the reaction Ru(C2H5)Cp(CO)2* → RuCp(CO)2* + C2H5* on Ru(0001) precovered with 1.9 (Cp) per nm², 1.59 nm² cell by harmonic transition-state theory on rev-vdW-DF2 (remark: this method missed its lab check on clean surfaces' barriers; may be too fast, as any rise to the separated fragments isn't counted) -> log10 k_f(200 °C) in s⁻¹ 5.9, log10 k_f(300 °C) in s⁻¹ 7.1, log10 k_f(400 °C) in s⁻¹ 8.0, log10(reaction probability per collision from the gas) at 300 °C, site blocking by the layer ignored 0.0
the reaction Mo(CH2CHCH2)* + H* → Mo* + CH3CHCH2* on Mo(111) by harmonic transition-state theory on RPBE//rev-vdW-DF2 (remark: the saddle is only one stage's, and another may be higher; DFT didn't follow the whole path; the saddle is mainly another motion than the bond's breaking) -> log10(k_f/s⁻¹) at 200 °C, per site at unit coverages 0.3, log10(k_f/s⁻¹) at 300 °C, per site at unit coverages 2.7, log10(k_f/s⁻¹) at 400 °C, per site at unit coverages 4.3, lg(k_rev/s⁻¹) at 300 °C, site-normalised, unit coverages 9.2
the reaction Rh(acac)(CO)2* → Rh(CO)2* + acac* on Rh(111) precovered with 1.3 acac per nm², 1.57 nm² cell, acac: acetylacetonate by harmonic transition-state theory on rev-vdW-DF2 (remark: this method missed its lab check on clean surfaces' barriers; may be too fast, as any rise to the separated fragments isn't counted) -> log10 k_f(200 °C) in s⁻¹ 1.9, log10 k_f(300 °C) in s⁻¹ 4.1, log10 k_f(400 °C) in s⁻¹ 5.6, log10(reaction probability per collision from the gas) at 300 °C, site blocking by the layer ignored 0.0
hydrogen abstraction from CH3OH* by acac*, yielding CH3O* and Hacac*, on Ir(111), Hacac: acetylacetone (enol), acac: acetylacetonate by harmonic transition-state theory on rev-vdW-DF2 (remark: this method missed its lab check on barriers) -> log10(k_f/s⁻¹) at 200 °C, per site at unit coverages 9.8, log10(k_f/s⁻¹) at 300 °C, per site at unit coverages 10.4, log10(k_f/s⁻¹) at 400 °C, per site at unit coverages 10.8